First-principles data

## C at the Σ9 (111)/(-1-15)[1-10] asymmetric tilt grain boundary in fcc Cu, 1.0 solute atoms per nm²
RPBE results
remark: the same calculation in r2SCAN missed its lab check; a lower structure may exist
segregation energy from its most stable site in bulk Cu (negative if bound) (most stable site): -0.48 eV